Computed values

[r²SCAN+U] Ca2ScWO6 (space group P21/c): square root of the per-axis mean-square displacement (MSD) of Ca at 0 K = 0.049 angstrom, square root of the per-axis mean-square displacement (MSD) of Sc at 0 K = 0.039 angstrom, square root of the per-axis mean-square displacement (MSD) of W at 0 K = 0.026 angstrom, square root of the per-axis mean-square displacement (MSD) of O at 0 K = 0.057 angstrom
[r2SCAN meta-GGA] EuDy2S4 (space group Pnma): square root of the per-axis mean-square displacement (MSD) of Eu at 0 K = 0.039 angstrom, square root of the per-axis mean-square displacement (MSD) of Dy at 0 K = 0.035 angstrom, square root of the per-axis mean-square displacement (MSD) of S at 0 K = 0.052 angstrom
[r2SCAN meta-GGA] Sr4Ti5Si4O22 (space group C2/m): square root of the per-axis mean-square displacement (MSD) of Sr at 0 K = 0.041 angstrom, square root of the per-axis mean-square displacement (MSD) of Ti at 0 K = 0.040 angstrom, square root of the per-axis mean-square displacement (MSD) of Si at 0 K = 0.040 angstrom, square root of the per-axis mean-square displacement (MSD) of O at 0 K = 0.056 angstrom
[r2SCAN meta-GGA] orthorhombic Mg₂ZnSb₂ (space group #72): square root of the per-axis mean-square displacement (MSD) of Mg at 0 K = 0.070 angstrom, square root of the per-axis mean-square displacement (MSD) of Zn at 0 K = 0.053 angstrom, square root of the per-axis mean-square displacement (MSD) of Sb at 0 K = 0.044 angstrom
[r2SCAN meta-GGA] hexagonal La₃BeSbS₇ (space group #173): square root of the per-axis mean-square displacement (MSD) of La at 0 K = 0.039 angstrom, square root of the per-axis mean-square displacement (MSD) of Be at 0 K = 0.072 angstrom, square root of the per-axis mean-square displacement (MSD) of Sb at 0 K = 0.039 angstrom, square root of the per-axis mean-square displacement (MSD) of S at 0 K = 0.055 angstrom
[r²SCAN+rVV10] hexagonal BaCl₂ (space group #189): square root of the per-axis mean-square displacement (MSD) of Ba at 0 K = 0.042 angstrom, square root of the per-axis mean-square displacement (MSD) of Cl at 0 K = 0.062 angstrom
[r2SCAN meta-GGA] pabstite (BaSnSi₃O₉): square root of the per-axis mean-square displacement (MSD) of Ba at 0 K = 0.041 angstrom, square root of the per-axis mean-square displacement (MSD) of Sn at 0 K = 0.031 angstrom, square root of the per-axis mean-square displacement (MSD) of Si at 0 K = 0.040 angstrom, square root of the per-axis mean-square displacement (MSD) of O at 0 K = 0.058 angstrom
[r2SCAN meta-GGA] Na4GeO4 (space group P-1): square root of the per-axis mean-square displacement (MSD) of Na at 0 K = 0.064 angstrom, square root of the per-axis mean-square displacement (MSD) of Ge at 0 K = 0.037 angstrom, square root of the per-axis mean-square displacement (MSD) of O at 0 K = 0.061 angstrom
[r2SCAN meta-GGA] orthorhombic Ba₂Gd(CO₃)₂F₃ (space group #60): square root of the per-axis mean-square displacement (MSD) of Ba at 0 K = 0.037 angstrom, square root of the per-axis mean-square displacement (MSD) of Gd at 0 K = 0.032 angstrom, square root of the per-axis mean-square displacement (MSD) of C at 0 K = 0.052 angstrom, square root of the per-axis mean-square displacement (MSD) of O at 0 K = 0.063 angstrom, square root of the per-axis mean-square displacement (MSD) of F at 0 K = 0.065 angstrom
[r2SCAN meta-GGA] orthorhombic Nd₂SnS₅ (space group #55): square root of the per-axis mean-square displacement (MSD) of Nd at 0 K = 0.036 angstrom, square root of the per-axis mean-square displacement (MSD) of Sn at 0 K = 0.037 angstrom, square root of the per-axis mean-square displacement (MSD) of S at 0 K = 0.051 angstrom
[r2SCAN meta-GGA] cubic CoNi₃Si₈ (space group #221): square root of the per-axis mean-square displacement (MSD) of Co at 0 K = 0.036 angstrom, square root of the per-axis mean-square displacement (MSD) of Ni at 0 K = 0.038 angstrom, square root of the per-axis mean-square displacement (MSD) of Si at 0 K = 0.045 angstrom
[r2SCAN meta-GGA] orthorhombic Sc₂S₃ (space group #62): square root of the per-axis mean-square displacement (MSD) of Sc at 0 K = 0.049 angstrom, square root of the per-axis mean-square displacement (MSD) of S at 0 K = 0.053 angstrom